CaNiIn2, (001) film, about 8 Å thick by DFT (PBEsol) → calculated band gap E_g 0.00 eV
Cs6Li6Fe6AsS11 (P1) by rMS-RPBEl → largest atomic spin magnetic moment 3.364 μB